Simulation summary

amorphous InGaZnO4 quenched at 270 K/ps, Ga atom (bonded to 4 O; 3.00 Å from the defect) at interstitial H (charge -1; as H on metal; nearest metals Zn at 1.6 Å, In at 2.1 Å, Ga at 2.3 Å, Ga at 2.9 Å and Ga at 3.0 Å) / r2SCAN meta-GGA (remark: not checked against measurements; a learned potential made the glass; usually not the lowest form at this charge; without the cell's charged background, about 0.2 eV higher per unit of positive charge; with the core hole its sign may differ) / Ga 1s binding energy shift in the initial-state approximation, relative to the Ga mean in the pristine film 0.06 eV / initial-state chemical shift of the Ga 1s XPS binding energy from the same atom's defect-free value -0.02 eV